Simulation summary

Calculations on the (100) surface of W2RuNi [I4/mmm] (7.6 Å film) with r²SCAN+rVV10 yield a WF of 4.71 eV. Calculations on tetragonal MnGaAl2 [I4/mmm] with PET-OMat-S (machine-learned potential) yield a bulk elastic modulus of 108 GPa. Calculations on a zinc atom occupying a magnesium lattice site in rhombohedral Ba2MgAu [R3m] (1/7 substitution) with GAM yield a DOS near E_F (about ±0.4 eV) of 1.012 states/eV per atom. Calculations on a neutral oxygen interstitial defect in tetragonal Na2PdH4 [I4/mmm] (relative to the pure elements, supercell of 28 atoms) with HSE06 (remark: doubtful: it includes the strain energy of another functional's geometry) yield a ΔE_f of -2.47 eV.